{"compound": "reactant complex of the gas-phase reaction Mo(cyclo[CH2CHCHCHCHCHCH])(CO)2 + Si(NH2)4 → MoH(cyclo[CH2CHCHCHCHCHCH])(NHSi(NH2)3)(CO)2", "system": "singlet; second reactant: a molecular model of an amino group; surface modeled: silicon nitride", "method": "PBE0-D3(BJ)//ωB97X-D3(BJ)", "remark": "not checked against measurements", "enthalpy at 298 K with respect to the infinitely separated reactants [kJ/mol]": -130.8}
{"compound": "pre-reaction complex of the gas-phase oxidative addition RhCl3 + HI → RhHCl3I", "system": "2S+1 = 1", "method": "PW6B95-D3(BJ)//ωB97X-D3(BJ)", "remark": "not checked against measurements; a ground state's spin is unsure", "enthalpy at 298 K with respect to the infinitely separated reactants [kJ/mol]": -54.0}
{"compound": "intermediate complex in the ligand exchange Al(CH3)2Cl + Al(C2H5)3 → Al(C2H5)(CH3)2 + Al(C2H5)2Cl in the gas phase", "system": "total spin 0, having both the existing and the new bonds", "method": "r2SCAN-D4//ωB97X-D3(BJ)", "remark": "not checked against measurements", "enthalpy at 298 K with respect to the infinitely separated reactants [kJ/mol]": -104.8}
{"compound": "the reactant complex of the gas-phase reaction HfI4 + SiF(OSiH3)3 → HfFI3 + SiI(OSiH3)3", "system": "singlet; second reactant: a molecular model of a fluoride; surface modeled: silica", "method": "ωB97M-V//ωB97X-D3(BJ)", "remark": "not checked against measurements", "enthalpy at 298 K with respect to the infinitely separated reactants [kJ/mol]": -46.9}
{"compound": "product complex for the gas-phase ligand-exchange reaction HfF4 + Al(CH3)2Cl → HfClF3 + Al(CH3)2F", "system": "2S+1 = 1", "method": "PW6B95-D3(BJ)//ωB97X-D3(BJ)", "remark": "not checked against measurements", "enthalpy at 298 K with respect to the infinitely separated reactants [kJ/mol]": -147.8}
{"compound": "product complex (PC) for the silylation Co(CH2CHCH2)(CO)3(g) + SiH2Cl2(g) → Co(SiHCl2)(CO)3(g) + CH3CHCH2(g)", "system": "2S+1 = 1", "method": "PBE0-D3(BJ)//ωB97X-D3(BJ)", "remark": "not checked against measurements", "enthalpy at 298 K with respect to the infinitely separated reactants [kJ/mol]": -88.7}
{"compound": "an intermediate of the gas-phase ligand exchange RhCl(CO)2 + Zn(C2H5)2 → Rh(C2H5)(CO)2 + Zn(C2H5)Cl", "system": "singlet, with both the old and the new bonds", "method": "r2SCAN-D4//ωB97X-D3(BJ)", "remark": "not checked against measurements", "enthalpy at 298 K with respect to the infinitely separated reactants [kJ/mol]": -165.5}
{"compound": "the product complex of the gas-phase reaction MoCl5 + Si(OH)(NH2)3 → Mo(OSi(NH2)3)Cl4 + HCl", "system": "doublet; second reactant: a molecular model of a silanol on nitride; surface modeled: silicon nitride", "method": "r2SCAN-D4//ωB97X-D3(BJ)", "remark": "not checked against measurements", "enthalpy at 298 K with respect to the infinitely separated reactants [kJ/mol]": -115.1}
{"compound": "reactant complex of the gas-phase reaction CoCp(CO) + SiH3NHSiH3 → CoH(N(SiH3)2)Cp(CO)", "system": "triplet; second reactant: a molecular model of an imide bridge; surface modeled: silicon nitride", "method": "ωB97M-V//ωB97X-D3(BJ)", "remark": "not checked against measurements", "enthalpy at 298 K with respect to the infinitely separated reactants [kJ/mol]": -40.9}
{"compound": "product complex of the gas-phase ligand exchange ScCp3 + AlH3 → ScHCp2 + AlH2Cp", "system": "2S+1 = 1", "method": "PW6B95-D3(BJ)//ωB97X-D3(BJ)", "remark": "not checked against measurements", "enthalpy at 298 K with respect to the infinitely separated reactants [kJ/mol]": -142.6}
{"compound": "AlF3·(CH3)2NNH2 adduct preceding gas-phase protolysis to Al(CH3N(CH3)NH)F2 and HF", "system": "2S+1 = 1", "method": "PW6B95-D3(BJ)//ωB97X-D3(BJ)", "remark": "not checked against measurements", "enthalpy at 298 K with respect to the infinitely separated reactants [kJ/mol]": -182.2}
{"compound": "intermediate of the gas-phase ligand exchange IrCp(CO)2 + AlH3 → IrH(CO)2 + AlH2Cp", "system": "total spin 0, having both the existing and the new bonds", "method": "ωB97M-V//ωB97X-D3(BJ)", "remark": "not checked against measurements", "enthalpy at 298 K with respect to the infinitely separated reactants [kJ/mol]": -55.9}
{"compound": "product complex of the gas-phase reaction Si(CH3)2(N(CH3)2)2 + Si(OH)2(OSiH3)2 → Si(CH3)2(N(CH3)2)(OSi(OH)(OSiH3)2) + HN(CH3)2", "system": "singlet; second reactant: a molecular model of a geminal silanol; surface modeled: silica", "method": "ωB97M-V//ωB97X-D3(BJ)", "remark": "not checked against measurements", "enthalpy at 298 K with respect to the infinitely separated reactants [kJ/mol]": -125.8}
{"compound": "reactant complex of the gas-phase reaction HfCpCl3 + Si(OH)2(OSiH3)2 → Hf(OSi(OH)(OSiH3)2)CpCl2 + HCl", "system": "singlet; second reactant: a molecular model of a geminal silanol; surface modeled: silica", "method": "r2SCAN-D4//ωB97X-D3(BJ)", "remark": "not checked against measurements", "enthalpy at 298 K with respect to the infinitely separated reactants [kJ/mol]": -59.2}
{"compound": "intermediate in the gas-phase reaction PtCl2(CO)2 + SiH2Cl2 → Pt(SiHCl2)Cl(CO)2 + HCl", "system": "S = 0, has the new Pt–Si bond and the Pt–Cl bond to be cleaved, lacks the other reacting bonds", "method": "PW6B95-D3(BJ)//ωB97X-D3(BJ)", "remark": "not checked against measurements", "enthalpy at 298 K with respect to the infinitely separated reactants [kJ/mol]": 33.3}
{"compound": "pre-reaction complex of the gas-phase oxidative addition Ru(C6H6) + HI → RuH(C6H6)I", "system": "in the S = 1 spin state", "method": "r2SCAN-D4//ωB97X-D3(BJ) (ωB97X-V for some structures)", "remark": "not checked against measurements", "enthalpy at 298 K with respect to the infinitely separated reactants [kJ/mol]": -90.6}
{"compound": "pre-reaction complex of the gas-phase oxidative addition MoCl4 + NH3 → MoH(NH2)Cl4", "system": "in the S = 1 spin state", "method": "ωB97M-V//ωB97X-D3(BJ)", "remark": "not checked against measurements", "enthalpy at 298 K with respect to the infinitely separated reactants [kJ/mol]": -108.7}
{"compound": "product complex of the gas-phase reaction HF + Si(OH)3(Si(OH)3) → SiH(OH)3 + SiF(OH)3", "system": "singlet; second reactant: a molecular model of an oxygen vacancy, which is an Si-Si bond; surface modeled: silica", "method": "ωB97M-V//ωB97X-D3(BJ)", "remark": "not checked against measurements", "enthalpy at 298 K with respect to the infinitely separated reactants [kJ/mol]": -222.2}
{"compound": "reactant complex of the gas-phase reaction Hf(N(CH3)2)4 + SiH(NH2)3 → HfH(N(CH3)2)3 + Si(NH2)3(N(CH3)2)", "system": "singlet; second reactant: a molecular model of a hydride on nitride; surface modeled: silicon nitride", "method": "PW6B95-D3(BJ)//ωB97X-D3(BJ)", "remark": "not checked against measurements", "enthalpy at 298 K with respect to the infinitely separated reactants [kJ/mol]": -96.7}
{"compound": "intermediate complex in the ligand exchange Co(CH2CHCH2)(CO)3 + AlCl3 → CoCl(CO)3 + Al(CH2CHCH2)Cl2 in the gas phase", "system": "total spin 0, having both the existing and the new bonds", "method": "ωB97M-V//ωB97X-D3(BJ)", "remark": "not checked against measurements", "enthalpy at 298 K with respect to the infinitely separated reactants [kJ/mol]": -35.1}
{"compound": "the product complex of the gas-phase ligand exchange GaF3 + Si2H6 → GaHF2 + SiH3SiH2F", "system": "singlet", "method": "ωB97M-V//ωB97X-D3(BJ)", "remark": "not checked against measurements", "enthalpy at 298 K with respect to the infinitely separated reactants [kJ/mol]": -124.8}
{"compound": "reactant complex of the gas-phase ligand exchange Si(CH3)3(N(CH3)2) + AlCl3 → SiCl(CH3)2(N(CH3)2) + Al(CH3)Cl2", "system": "2S+1 = 1", "method": "PBE0-D3(BJ)//ωB97X-D3(BJ)", "remark": "not checked against measurements", "enthalpy at 298 K with respect to the infinitely separated reactants [kJ/mol]": -169.2}
{"compound": "product complex of the gas-phase protolysis MoCp(CO)2(NO) + HI → MoI(CO)2(NO) + CpH", "system": "2S+1 = 1", "method": "PBE0-D3(BJ)//ωB97X-D3(BJ)", "remark": "not checked against measurements", "enthalpy at 298 K with respect to the infinitely separated reactants [kJ/mol]": 10.7}
{"compound": "reactant complex for gas-phase abstraction from CoCl2 by SiH3 to give CoCl and SiH3Cl", "system": "in the S = 1 spin state", "method": "ωB97M-V//ωB97X-D3(BJ)", "remark": "not checked against measurements", "enthalpy at 298 K with respect to the infinitely separated reactants [kJ/mol]": -133.2}
{"compound": "reactant complex for gas-phase abstraction from PtCl2(CO)2 by CH3 to give PtCl(CO)2 and CH3Cl", "system": "2S+1 = 2", "method": "r2SCAN-D4//ωB97X-D3(BJ)", "remark": "not checked against measurements; strong spin-orbit coupling is left out", "enthalpy at 298 K with respect to the infinitely separated reactants [kJ/mol]": -12.2}
{"compound": "product complex of the gas-phase ligand exchange Rh(acac)3 + BH3 → RhH(acac)2 + BH2OC(CH3)(CHC(CH3)(O))", "system": "singlet; acac: acetylacetonate", "method": "ωB97M-V//ωB97X-D3(BJ)", "remark": "not checked against measurements", "enthalpy at 298 K with respect to the infinitely separated reactants [kJ/mol]": -158.6}
{"compound": "intermediate of the gas-phase silylation Rh(cod)Cp + SiH4 → Rh(SiH3)(cod) + CpH", "system": "singlet, whose only reacting bonds are the old Rh-C and the new Rh-Si; cod: 1,5-cyclooctadiene", "method": "r2SCAN-D4//ωB97X-D3(BJ)", "remark": "not checked against measurements", "enthalpy at 298 K with respect to the infinitely separated reactants [kJ/mol]": 64.2}
{"compound": "product complex for the gas-phase abstraction reaction MoOF4 + CH3 → MoOF3 + CH3F", "system": "2S+1 = 2", "method": "PBE0-D3(BJ)//ωB97X-D3(BJ)", "remark": "not checked against measurements", "enthalpy at 298 K with respect to the infinitely separated reactants [kJ/mol]": -92.3}
{"compound": "pre-reaction adduct for gas-phase formation of MoO(OH)Cl3 and SiCl(OSiH3)3 from MoOCl4 and Si(OH)(OSiH3)3", "system": "singlet; second reactant: a molecular model of a lone silanol; surface modeled: silica", "method": "r2SCAN-D4//ωB97X-D3(BJ)", "remark": "not checked against measurements", "enthalpy at 298 K with respect to the infinitely separated reactants [kJ/mol]": -62.7}
{"compound": "the reactant complex of the gas-phase silylation Al(CH3)2Cl + SiH2Cl2 → Al(SiHCl2)(CH3)Cl + CH4", "system": "singlet", "method": "ωB97M-V//ωB97X-D3(BJ)", "remark": "not checked against measurements", "enthalpy at 298 K with respect to the infinitely separated reactants [kJ/mol]": -32.6}
{"compound": "reactant complex of the gas-phase reaction Al(CH3CH(CH3)O)(CH3)2 + Si(OCH3)(OSiH3)3 → Al(OSi(OSiH3)3)(CH3)2 + CH3CH(CH3)OCH3", "system": "singlet; second reactant: a molecular model of a methoxy group; surface modeled: silica", "method": "PBE0-D3(BJ)//ωB97X-D3(BJ)", "remark": "not checked against measurements", "enthalpy at 298 K with respect to the infinitely separated reactants [kJ/mol]": -96.2}
{"compound": "pre-reaction complex of the gas-phase oxidative addition Rh(CH2CHCH2)(CO) + NH3 → RhH(CH2CHCH2)(NH2)(CO)", "system": "2S+1 = 1", "method": "PBE0-D3(BJ)//ωB97X-D3(BJ)", "remark": "not checked against measurements", "enthalpy at 298 K with respect to the infinitely separated reactants [kJ/mol]": -117.5}